Computed values

Within PBEsol0, TiZrPb2O6 in P4mm (remark: doubtful: the step to a band edge, which was taken from another method's bands, may not hold here) is found to have a computed direct band gap of 4.761 eV.
Within DFT (r2SCAN), SnCuAg2 in P3m1 is found to have an average electron speed at the Fermi level of 9.760 10⁵ m/s.
Within PET-OMat-S+D3(BJ) (machine-learned potential), NbTa3Se16I2 in F222 (uniaxial [001] strain of +2%) is found to have an elastic strain energy of 1.654 meV/atom and a σ (uniaxial, tension positive) of 0.987 GPa.
A two-dimensional structure of ReMoS4 (uniaxial ε = +1% along the shortest lattice translation) was studied in DFT-PBE, where its WF equals 4.3 eV.
Within DFT (LDA), half-Heusler NiTiSi is found to have an electron band mass of 0.84 m0.
ZnZrSi in P-62m was studied in DFT-PBEsol, where its atomic volume equals 16 Å3/atom.
Within DFT (r2SCAN), ordered CdSe0.5Te0.5 in P3m1 is found to have a computed direct band gap of 0.654 eV.
ordered TiSi0.75Ge0.25 in P2/m (under 5 GPa pressure) was studied in DFT-PBEsol, where its lattice parameter a equals 4.158 Å, its b equals 3.586 Å, its lattice constant c equals 7.510 Å, its theoretical density equals 5.166 g/cm^3, its mean nearest-neighbour distance equals 2.585 Å and its shortest Si–X distance (X in the first shell) equals 2.564 Å.
Experimentally, IrMnSi (Pnma) has an ordered moment of 3.8 μB (for Mn, non-collinear cycloidal magnetic structure, neutron scattering). Within LDA (VWN), IrMnSi in Pnma is found to have an electronic DOS in a window of about ±0.4 eV centered on the Fermi energy of 0.625 states/eV per atom, a spin polarization near the Fermi level of -18.54 % and a maximum local spin moment of 3.101 μ_B.
HfZrMoN3 in Imm2 was studied in MACE-MPA-0 (machine-learned potential), where its heat of formation equals -1.1 eV/atom.
Within PET-MAD-S 1.6 (machine-learned potential), Al2AsSb in R3m (remark: without LO-TO splitting) is found to have an ω_max(Γ) of 353 cm-1.
Experimentally, unstrained CdS (P63mc) has an electron mass of 0.2 m_e (300 K). hawleyite (CdS) ((111)-plane biaxial strain: +3%, cell clamped out of plane) was studied in RPBE+D3, where its electron band mass equals 0.13 m0.
SrScCu10 in P6/mmm (-3% uniaxial strain along [0001]) was studied in DFT-PBE, where its lattice parameter a equals 5.134 Å, its lattice constant c equals 7.956 Å, its theoretical density equals 7.024 g/cm^3, its mean nearest-neighbour distance equals 2.547 Å, its shortest Sr–X distance (X in the first shell) equals 2.964 Å and its longest Sr–neighbour distance in the first coordination sphere equals 3.269 Å.
Ni3TeP3Cl3 in R3 (uniaxial [0001] strain of -1.6%) was studied in DFT (LDA), where its atomic volume equals 19 Å3/atom.
Within DFT (r2SCAN), CdZnTe2 in I-42d is found to have a theoretical density of 5.670 g/cm^3, a mean nearest-neighbour distance of 2.699 Å, a lattice parameter a of 6.352 Å, a lattice constant c of 12.57 Å and a d_min(Cd–any atom) of 2.834 Å.
ordered Ge0.5Si0.5O2 in Pnc2 was studied in DFT-PBE, where its atomic volume equals 9 Å3/atom.